Relaxed structures from a DFT study of the solute Sb on the (111) surface of Cu (Fm-3m); unreconstructed, with the B step (close-packed, with a triangular microfacet), on the vicinal (332) surface with terraces 11.7 Å wide, one Sb per 7.6 Å of step

They can include metastable forms, forms that only their symmetry keeps from distorting, and reference structures, such as a clean host or a free molecule. Many lattices were held, and may come from another functional.

A slab (80 Cu and 1 Sb atoms), relaxed in PBEsol with the first 39 atoms held:
81
Lattice="7.5721 0 0 0 11.8387 0 0 0 23.9" pbc="T T F"
Cu 1.262 7.534 5.503
Cu 3.786 7.534 5.503
Cu 6.31 7.534 5.503
Cu 0 9.686 5.884
Cu 2.524 9.686 5.884
Cu 5.048 9.686 5.884
Cu 1.262 0 6.264
Cu 3.786 0 6.264
Cu 6.31 0 6.264
Cu 0 2.152 6.645
Cu 2.524 2.152 6.645
Cu 5.048 2.152 6.645
Cu 1.262 4.305 7.025
Cu 3.786 4.305 7.025
Cu 6.31 4.305 7.025
Cu 0 6.457 7.406
Cu 2.524 6.457 7.406
Cu 5.048 6.457 7.406
Cu 1.262 8.61 7.786
Cu 3.786 8.61 7.786
Cu 6.31 8.61 7.786
Cu 0 10.762 8.167
Cu 2.524 10.762 8.167
Cu 5.048 10.762 8.167
Cu 1.262 1.076 8.547
Cu 3.786 1.076 8.547
Cu 6.31 1.076 8.547
Cu 0 3.229 8.928
Cu 2.524 3.229 8.928
Cu 5.048 3.229 8.928
Cu 1.262 5.381 9.308
Cu 3.786 5.381 9.308
Cu 6.31 5.381 9.308
Cu 0 7.534 9.689
Cu 2.524 7.534 9.689
Cu 5.048 7.534 9.689
Cu 1.262 9.686 10.069
Cu 3.786 9.686 10.069
Cu 6.31 9.686 10.069
Cu 0 0 10.435
Cu 2.518 11.831 10.442
Cu 5.054 11.831 10.442
Cu 3.786 2.148 10.807
Cu 1.263 2.151 10.803
Cu 6.309 2.151 10.803
Cu 0 4.304 11.18
Cu 2.524 4.306 11.181
Cu 5.048 4.306 11.181
Cu 3.786 6.447 11.576
Cu 1.26 6.454 11.582
Cu 6.312 6.454 11.582
Cu 0 8.608 11.979
Cu 2.525 8.598 11.959
Cu 5.047 8.598 11.959
Cu 1.247 10.749 12.341
Cu 6.325 10.749 12.341
Cu 3.786 10.758 12.328
Cu 0 1.081 12.69
Cu 2.52 1.077 12.691
Cu 5.052 1.077 12.691
Cu 1.265 3.241 13.048
Cu 3.786 3.244 13.046
Cu 6.307 3.241 13.048
Cu 0 5.415 13.482
Cu 2.528 5.42 13.483
Cu 5.045 5.42 13.483
Cu 1.286 7.506 13.871
Cu 3.786 7.54 13.857
Cu 6.286 7.506 13.871
Cu 2.565 9.699 14.229
Cu 5.007 9.699 14.229
Cu 3.786 0.029 14.569
Cu 1.284 0.057 14.603
Cu 6.288 0.057 14.603
Sb 0 9.614 14.75
Cu 0 2.166 14.941
Cu 2.526 2.158 14.942
Cu 5.046 2.158 14.942
Cu 1.265 4.268 15.246
Cu 3.786 4.264 15.246
Cu 6.307 4.268 15.246

A slab (80 Cu and 1 Sb atoms), relaxed in PBEsol with the first 39 atoms held:
81
Lattice="7.5721 0 0 0 11.8387 0 0 0 23.9" pbc="T T F"
Cu 1.262 7.534 5.503
Cu 3.786 7.534 5.503
Cu 6.31 7.534 5.503
Cu 0 9.686 5.884
Cu 2.524 9.686 5.884
Cu 5.048 9.686 5.884
Cu 1.262 0 6.264
Cu 3.786 0 6.264
Cu 6.31 0 6.264
Cu 0 2.152 6.645
Cu 2.524 2.152 6.645
Cu 5.048 2.152 6.645
Cu 1.262 4.305 7.025
Cu 3.786 4.305 7.025
Cu 6.31 4.305 7.025
Cu 0 6.457 7.406
Cu 2.524 6.457 7.406
Cu 5.048 6.457 7.406
Cu 1.262 8.61 7.786
Cu 3.786 8.61 7.786
Cu 6.31 8.61 7.786
Cu 0 10.762 8.167
Cu 2.524 10.762 8.167
Cu 5.048 10.762 8.167
Cu 1.262 1.076 8.547
Cu 3.786 1.076 8.547
Cu 6.31 1.076 8.547
Cu 0 3.229 8.928
Cu 2.524 3.229 8.928
Cu 5.048 3.229 8.928
Cu 1.262 5.381 9.308
Cu 3.786 5.381 9.308
Cu 6.31 5.381 9.308
Cu 0 7.534 9.689
Cu 2.524 7.534 9.689
Cu 5.048 7.534 9.689
Cu 1.262 9.686 10.069
Cu 3.786 9.686 10.069
Cu 6.31 9.686 10.069
Cu 0 -0.001 10.435
Cu 2.522 0.002 10.434
Cu 5.05 0.002 10.434
Cu 1.26 2.159 10.815
Cu 3.786 2.157 10.818
Cu 6.312 2.159 10.815
Cu 0 4.321 11.226
Cu 2.529 4.317 11.204
Cu 5.043 4.317 11.204
Cu 1.276 6.471 11.58
Cu 3.786 6.461 11.603
Cu 6.296 6.471 11.58
Cu 0 8.627 11.941
Cu 2.531 8.624 11.943
Cu 5.041 8.624 11.943
Cu 1.267 10.762 12.325
Cu 3.786 10.77 12.312
Cu 6.305 10.762 12.325
Cu 0 1.062 12.702
Cu 2.528 1.067 12.7
Cu 5.044 1.067 12.7
Cu 1.277 3.201 13.083
Cu 3.786 3.235 13.081
Cu 6.295 3.201 13.083
Cu 2.572 5.443 13.569
Cu 5 5.443 13.569
Sb 0 5.564 13.855
Cu 3.786 7.618 13.854
Cu 1.316 7.724 13.873
Cu 6.256 7.724 13.873
Cu 0 9.765 14.229
Cu 2.542 9.755 14.23
Cu 5.03 9.755 14.23
Cu 1.269 11.828 14.597
Cu 3.786 11.824 14.593
Cu 6.303 11.828 14.597
Cu 0 2.047 14.985
Cu 2.542 2.05 14.977
Cu 5.03 2.05 14.977
Cu 3.786 4.147 15.31
Cu 1.32 4.049 15.419
Cu 6.252 4.049 15.419

A slab (80 Cu and 1 Sb atoms), relaxed in PBEsol with the first 39 atoms held:
81
Lattice="7.5721 0 0 0 11.8387 0 0 0 23.9" pbc="T T F"
Cu 1.262 7.534 5.503
Cu 3.786 7.534 5.503
Cu 6.31 7.534 5.503
Cu 0 9.686 5.884
Cu 2.524 9.686 5.884
Cu 5.048 9.686 5.884
Cu 1.262 0 6.264
Cu 3.786 0 6.264
Cu 6.31 0 6.264
Cu 0 2.152 6.645
Cu 2.524 2.152 6.645
Cu 5.048 2.152 6.645
Cu 1.262 4.305 7.025
Cu 3.786 4.305 7.025
Cu 6.31 4.305 7.025
Cu 0 6.457 7.406
Cu 2.524 6.457 7.406
Cu 5.048 6.457 7.406
Cu 1.262 8.61 7.786
Cu 3.786 8.61 7.786
Cu 6.31 8.61 7.786
Cu 0 10.762 8.167
Cu 2.524 10.762 8.167
Cu 5.048 10.762 8.167
Cu 1.262 1.076 8.547
Cu 3.786 1.076 8.547
Cu 6.31 1.076 8.547
Cu 0 3.229 8.928
Cu 2.524 3.229 8.928
Cu 5.048 3.229 8.928
Cu 1.262 5.381 9.308
Cu 3.786 5.381 9.308
Cu 6.31 5.381 9.308
Cu 0 7.534 9.689
Cu 2.524 7.534 9.689
Cu 5.048 7.534 9.689
Cu 1.262 9.686 10.069
Cu 3.786 9.686 10.069
Cu 6.31 9.686 10.069
Cu 0 0.001 10.437
Cu 2.524 0.001 10.437
Cu 5.048 11.836 10.441
Cu 1.262 2.16 10.823
Cu 3.784 2.156 10.813
Cu 6.312 2.156 10.813
Cu 0 4.316 11.192
Cu 2.524 4.316 11.192
Cu 5.048 4.316 11.184
Cu 3.78 6.448 11.589
Cu 6.316 6.448 11.589
Cu 1.262 6.453 11.581
Cu 0 8.594 11.958
Cu 2.524 8.594 11.958
Cu 5.048 8.592 11.954
Cu 3.787 10.749 12.323
Cu 6.309 10.749 12.323
Cu 1.262 10.752 12.324
Cu -0.001 1.077 12.704
Cu 2.525 1.077 12.704
Cu 5.048 1.07 12.697
Cu 3.789 3.247 13.056
Cu 6.307 3.247 13.056
Cu 1.262 3.268 13.077
Cu 0.003 5.448 13.518
Cu 2.521 5.448 13.518
Cu 5.048 5.44 13.499
Cu 1.262 7.58 13.863
Cu 3.788 7.567 13.863
Cu 6.308 7.567 13.863
Cu 2.526 9.699 14.22
Cu 5.048 9.699 14.219
Cu 7.57 9.699 14.22
Cu 1.262 11.821 14.578
Cu 3.784 11.827 14.582
Cu 6.312 11.827 14.582
Cu 5.048 2.108 14.933
Cu 2.528 2.105 14.954
Cu 7.568 2.105 14.954
Cu 3.829 4.237 15.267
Cu 6.267 4.237 15.267
Sb 1.262 4.354 15.653

A slab (81 Cu and 1 Sb atoms), relaxed in PBEsol with the first 39 atoms held:
82
Lattice="7.5721 0 0 0 11.8387 0 0 0 23.9" pbc="T T F"
Cu 1.262 7.534 5.503
Cu 3.786 7.534 5.503
Cu 6.31 7.534 5.503
Cu 0 9.686 5.884
Cu 2.524 9.686 5.884
Cu 5.048 9.686 5.884
Cu 1.262 0 6.264
Cu 3.786 0 6.264
Cu 6.31 0 6.264
Cu 0 2.152 6.645
Cu 2.524 2.152 6.645
Cu 5.048 2.152 6.645
Cu 1.262 4.305 7.025
Cu 3.786 4.305 7.025
Cu 6.31 4.305 7.025
Cu 0 6.457 7.406
Cu 2.524 6.457 7.406
Cu 5.048 6.457 7.406
Cu 1.262 8.61 7.786
Cu 3.786 8.61 7.786
Cu 6.31 8.61 7.786
Cu 0 10.762 8.167
Cu 2.524 10.762 8.167
Cu 5.048 10.762 8.167
Cu 1.262 1.076 8.547
Cu 3.786 1.076 8.547
Cu 6.31 1.076 8.547
Cu 0 3.229 8.928
Cu 2.524 3.229 8.928
Cu 5.048 3.229 8.928
Cu 1.262 5.381 9.308
Cu 3.786 5.381 9.308
Cu 6.31 5.381 9.308
Cu 0 7.534 9.689
Cu 2.524 7.534 9.689
Cu 5.048 7.534 9.689
Cu 1.262 9.686 10.069
Cu 3.786 9.686 10.069
Cu 6.31 9.686 10.069
Cu 0.002 11.837 10.438
Cu 2.524 11.835 10.437
Cu 5.046 11.837 10.438
Cu 1.261 2.153 10.807
Cu 3.787 2.153 10.807
Cu 6.31 2.159 10.813
Cu 0.004 4.318 11.197
Cu 2.524 4.306 11.181
Cu 5.044 4.318 11.197
Cu 1.257 6.464 11.57
Cu 3.791 6.464 11.57
Cu 6.31 6.456 11.595
Cu 0.005 8.594 11.97
Cu 2.524 8.594 11.963
Cu 5.043 8.594 11.97
Cu 1.263 10.744 12.331
Cu 3.785 10.744 12.331
Cu 6.31 10.751 12.321
Cu 2.524 1.066 12.691
Cu 5.051 1.069 12.691
Cu 7.569 1.069 12.691
Cu 1.259 3.234 13.062
Cu 3.789 3.234 13.062
Cu 6.31 3.251 13.064
Cu 2.524 5.403 13.411
Cu 5.05 5.441 13.513
Cu 7.571 5.441 13.513
Cu 1.237 7.583 13.91
Cu 3.811 7.583 13.91
Cu 6.31 7.577 13.876
Cu 2.524 9.712 14.238
Cu 5.055 9.718 14.223
Cu 7.565 9.718 14.223
Cu 1.261 0.004 14.584
Cu 3.787 0.004 14.584
Cu 6.31 0.007 14.584
Cu 0.005 2.134 14.939
Cu 2.524 2.13 14.937
Cu 5.043 2.134 14.939
Cu 6.31 4.234 15.262
Cu 1.246 4.252 15.303
Cu 3.802 4.252 15.303
Sb 2.524 6.447 15.864

A slab (81 Cu and 1 Sb atoms), relaxed in PBEsol with the first 39 atoms held:
82
Lattice="7.5721 0 0 0 11.8387 0 0 0 23.9" pbc="T T F"
Cu 1.262 7.534 5.503
Cu 3.786 7.534 5.503
Cu 6.31 7.534 5.503
Cu 0 9.686 5.884
Cu 2.524 9.686 5.884
Cu 5.048 9.686 5.884
Cu 1.262 0 6.264
Cu 3.786 0 6.264
Cu 6.31 0 6.264
Cu 0 2.152 6.645
Cu 2.524 2.152 6.645
Cu 5.048 2.152 6.645
Cu 1.262 4.305 7.025
Cu 3.786 4.305 7.025
Cu 6.31 4.305 7.025
Cu 0 6.457 7.406
Cu 2.524 6.457 7.406
Cu 5.048 6.457 7.406
Cu 1.262 8.61 7.786
Cu 3.786 8.61 7.786
Cu 6.31 8.61 7.786
Cu 0 10.762 8.167
Cu 2.524 10.762 8.167
Cu 5.048 10.762 8.167
Cu 1.262 1.076 8.547
Cu 3.786 1.076 8.547
Cu 6.31 1.076 8.547
Cu 0 3.229 8.928
Cu 2.524 3.229 8.928
Cu 5.048 3.229 8.928
Cu 1.262 5.381 9.308
Cu 3.786 5.381 9.308
Cu 6.31 5.381 9.308
Cu 0 7.534 9.689
Cu 2.524 7.534 9.689
Cu 5.048 7.534 9.689
Cu 1.262 9.686 10.069
Cu 3.786 9.686 10.069
Cu 6.31 9.686 10.069
Cu 2.526 0.002 10.435
Cu 5.048 0.004 10.433
Cu 7.57 0.002 10.435
Cu 1.262 2.158 10.805
Cu 3.792 2.154 10.811
Cu 6.304 2.154 10.811
Cu 0.001 4.314 11.187
Cu 2.523 4.314 11.187
Cu 5.048 4.312 11.187
Cu 1.262 6.465 11.605
Cu 3.786 6.453 11.583
Cu 6.31 6.453 11.583
Cu -0.001 8.595 11.96
Cu 2.525 8.595 11.96
Cu 5.048 8.601 11.969
Cu 1.262 10.757 12.317
Cu 3.79 10.759 12.323
Cu 6.306 10.759 12.323
Cu 2.526 1.076 12.691
Cu 5.048 1.055 12.729
Cu 7.57 1.076 12.691
Cu 1.262 3.241 13.057
Cu 3.788 3.243 13.052
Cu 6.309 3.243 13.052
Cu 0.002 5.441 13.505
Cu 2.522 5.441 13.505
Cu 5.048 5.428 13.496
Cu 3.795 7.539 13.872
Cu 6.301 7.539 13.872
Cu 1.262 7.565 13.942
Cu 2.582 9.672 14.209
Cu 5.048 9.691 14.224
Cu 7.514 9.672 14.209
Cu 1.262 0.066 14.599
Cu 3.78 11.827 14.634
Cu 6.316 11.827 14.634
Cu 2.532 2.154 14.945
Cu 7.564 2.154 14.945
Cu 5.048 2.129 14.955
Cu 3.791 4.251 15.249
Cu 6.306 4.251 15.249
Cu 1.262 4.258 15.254
Sb 1.262 10.051 16.302

A slab (81 Cu and 1 Sb atoms), relaxed in PBEsol with the first 39 atoms held:
82
Lattice="7.5721 0 0 0 11.8387 0 0 0 23.9" pbc="T T F"
Cu 1.262 7.534 5.503
Cu 3.786 7.534 5.503
Cu 6.31 7.534 5.503
Cu 0 9.686 5.884
Cu 2.524 9.686 5.884
Cu 5.048 9.686 5.884
Cu 1.262 0 6.264
Cu 3.786 0 6.264
Cu 6.31 0 6.264
Cu 0 2.152 6.645
Cu 2.524 2.152 6.645
Cu 5.048 2.152 6.645
Cu 1.262 4.305 7.025
Cu 3.786 4.305 7.025
Cu 6.31 4.305 7.025
Cu 0 6.457 7.406
Cu 2.524 6.457 7.406
Cu 5.048 6.457 7.406
Cu 1.262 8.61 7.786
Cu 3.786 8.61 7.786
Cu 6.31 8.61 7.786
Cu 0 10.762 8.167
Cu 2.524 10.762 8.167
Cu 5.048 10.762 8.167
Cu 1.262 1.076 8.547
Cu 3.786 1.076 8.547
Cu 6.31 1.076 8.547
Cu 0 3.229 8.928
Cu 2.524 3.229 8.928
Cu 5.048 3.229 8.928
Cu 1.262 5.381 9.308
Cu 3.786 5.381 9.308
Cu 6.31 5.381 9.308
Cu 0 7.534 9.689
Cu 2.524 7.534 9.689
Cu 5.048 7.534 9.689
Cu 1.262 9.686 10.069
Cu 3.786 9.686 10.069
Cu 6.31 9.686 10.069
Cu 0 0.001 10.426
Cu 2.527 11.836 10.438
Cu 5.045 11.836 10.438
Cu 1.264 2.156 10.806
Cu 3.786 2.161 10.798
Cu 6.308 2.156 10.806
Cu 0 4.313 11.19
Cu 2.523 4.314 11.191
Cu 5.049 4.314 11.191
Cu 1.263 6.45 11.585
Cu 6.309 6.45 11.585
Cu 3.786 6.46 11.581
Cu 0 8.59 11.952
Cu 2.519 8.604 11.976
Cu 5.053 8.604 11.976
Cu 1.258 10.759 12.324
Cu 6.314 10.759 12.324
Cu 3.786 10.749 12.356
Cu 0 1.07 12.689
Cu 2.53 1.079 12.688
Cu 5.042 1.079 12.688
Cu 1.258 3.23 13.063
Cu 3.786 3.25 13.054
Cu 6.314 3.23 13.063
Cu 0 5.425 13.502
Cu 2.527 5.435 13.502
Cu 5.045 5.435 13.502
Cu 1.27 7.532 13.873
Cu 6.303 7.532 13.873
Cu 3.786 7.566 13.874
Cu 0 9.621 14.193
Cu 2.513 9.696 14.268
Cu 5.059 9.696 14.268
Cu 1.324 0.041 14.589
Cu 3.786 0.011 14.596
Cu 6.248 0.041 14.589
Cu 0 2.112 14.989
Cu 2.538 2.155 14.951
Cu 5.034 2.155 14.951
Cu 1.261 4.245 15.251
Cu 6.311 4.245 15.251
Cu 3.786 4.265 15.256
Sb 0 10.772 16.41
